- low-density non-crystalline InGaZnO4 (mass density 5.24 g/cm³), O atom (bonded to 1 In, 1 Ga and 2 Zn; 3.78 Å from the defect) at interstitial H (charge -1; as a hydroxyl; nearest metals Ga at 2.3 Å, Zn at 2.6 Å, Ga at 2.7 Å, Ga at 3.0 Å and In at 3.6 Å): DFT (r2SCAN) (remark: not checked against measurements; a learned potential made the glass; metals trap two of the electrons, and in HSE06 such forms are almost never as stable as charge +1; without the cell's charged background, about 0.2 eV higher per unit of positive charge; with the core hole its sign may differ) O 1s XPS binding energy shift (initial-state approximation) referenced to the mean of all O sites in the defect-free film -0.13 eV, initial-state O 1s core-level binding energy shift relative to the same atom in the defect-free structure -0.10 eV